{"compound": "cubic Mg2AlTaO6", "space_group": "Fm-3m, No. 225", "method": "DFT-PBE", "average electronic part of the relative permittivity": 4.455}
{"compound": "rhombohedral LuTlPI", "space_group": "R3m, No. 160", "system": "sheet, 1 layer thick", "method": "rev-vdW-DF2", "remark": "doubtful", "electron affinity [eV]": 3.3}
{"compound": "Na4InVO6", "space_group": "Cm", "method": "DFT-PBEsol", "heat of formation [eV/atom]": -1.9}
{"compound": "monoclinic PtPdSi2", "space_group": "P21/m, No. 11", "method": "PET-OMat-S (machine-learned potential)", "V/N [Å³ per atom]": 15}
{"compound": "orthorhombic ordered Sn0.25Si0.125Ge0.625", "space_group": "Ima2, No. 46", "method": "DFT-PBEsol", "DOS near EF (about ±0.4 eV) [states/eV per atom]": 0.106}
{"compound": "monoclinic NiCu", "space_group": "C2/m, No. 12", "method": "CHGNet 0.3.0 (machine-learned potential)", "V/N [Å³ per atom]": 11}
{"compound": "tetragonal Na2BrF(110) surface", "space_group": "P4/mmm, No. 123", "system": "14.0 Å thin film", "method": "DFT-PBE", "theoretical direct band gap [eV]": 4.362}
{"compound": "triclinic MgZn3Si4N8", "space_group": "P1, No. 1", "method": "MACE-MPA-0 (machine-learned potential)", "heat of formation [eV/atom]": -0.9}
{"compound": "Cu3Au-type Pt3Mn(111) surface", "system": "11.3 Å thin film", "method": "DFT-PBE", "γ_surf [J m-2]": 1.6}
{"compound": "rhombohedral SnSb2Te4", "space_group": "R-3m, No. 166", "system": "sheet, 1 layer thick", "method": "rev-vdW-DF2", "theoretical bandgap energy [eV]": 0.6}
{"compound": "LuTe2", "space_group": "P4/nmm", "system": "neutral Lu interstitial, 24-atom cell", "method": "DFT-r2SCAN", "DOS near EF (about ±0.4 eV) [states/eV per atom]": 0.301}
{"compound": "MoSi2-type Ti2Zn(110) surface", "system": "10.6 Å thin film", "method": "DFT-PBE", "DOS near EF (about ±0.2 eV) [states/eV per atom]": 1.352}
{"compound": "cubic SrCaOsH6(110) surface", "space_group": "F-43m, No. 216", "system": "10.4 Å thin film", "method": "DFT-PBEsol", "γ_surf [J m-2]": 0.8}
{"compound": "wurtzite ZnS(10-10) surface", "system": "13.3 Å thin film", "method": "PBEsol+D3(BJ)", "remark": "doubtful: it includes the strain energy of another functional's geometry", "γ_surf [J m-2]": 0.7}
{"compound": "cubic PdSe2(100) surface", "space_group": "Pa-3, No. 205", "system": "9.5 Å thin film", "method": "DFT-PBEsol", "DOS near EF (about ±0.2 eV) [states/eV per atom]": 0.407}
{"compound": "trigonal TaWS4", "space_group": "P-3m1, No. 164", "system": "V_W^{×} center, 36-atom simulation cell, with respect to the elemental phases", "method": "vdW-DF-cx", "remark": "doubtful: it includes the strain energy of another functional's geometry", "formation energy [eV]": 5.8}
{"compound": "ζ-Fe2N-type W2C(001) surface", "system": "5.2 Å thin film", "method": "DFT-r2SCAN", "remark": "doubtful: it includes the strain energy of another functional's geometry", "γ_surf [J m-2]": 3.1}
{"compound": "CdHgZn2S4", "space_group": "Cm", "system": "(010) surface, 3.9 Å film", "method": "DFT-r2SCAN", "electron affinity [eV]": 3.6}
{"compound": "wurtzite AlP(10-10) surface", "system": "10.0 Å thin film", "method": "DFT-PBEsol", "γ_surf [J m-2]": 0.9}
{"compound": "monoclinic BiSb3Se3Te3", "space_group": "Cm, No. 8", "system": "Cl_Se center (next to 6 Sb), 1 in every 9 substituted", "method": "PBE+D3(BJ)", "cell length a [Å]": 7.397, "unit-cell parameter b [Å]": 4.211, "c lattice constant [Å]": 19.04, "⟨d⟩ from the doped site to its 6 NNs [Å]": 3.088, "change in cell volume per atom [%]": 0.718}
{"compound": "hcp Li", "space_group": "P63/mmc, No. 194", "system": "Li_i^{×} center, 48-atom simulation cell, with respect to the elemental phases", "method": "DFT (LDA)", "remark": "doubtful: it includes the strain energy of another functional's geometry", "formation energy [eV]": 0.6}
{"compound": "tetragonal PbSiGe2", "space_group": "P-4m2, No. 115", "system": "As_Ge center, 1 in every 16 substituted", "method": "DFT-PBEsol", "cell length a [Å]": 4.158, "c lattice constant [Å]": 6.012, "⟨d⟩ from the doped site to its 4 NNs [Å]": 2.616, "change in cell volume per atom [%]": 0.487}
{"compound": "orthorhombic MnFeNi", "space_group": "Pmmm, No. 47", "method": "DFT-PBEsol", "remark": "doubtful", "heat of formation [eV/atom]": 0.0}
{"compound": "SnGe3S7Se", "space_group": "P3m1", "method": "PBE+D3(BJ)", "V/N [Å³ per atom]": 20}